Computed values

r²SCAN+rVV10 predicts that a lone Au adatom on stepped Hf(0001) at the B step (triangular microfacet) (remark: this method missed its lab check on barriers; the slab's magnetism may be an artefact) has an energy barrier for adatom hops across the upper terrace of 0.235 eV, an edge-diffusion activation barrier at the lower step edge (hop mechanism) of 0.399 eV, a descent saddle-point energy for the hop mechanism, relative to the upper-edge adsorption site of 0.684 eV and a saddle-point energy for hopping down the step relative to the terrace-diffusion saddle point of 0.501 eV.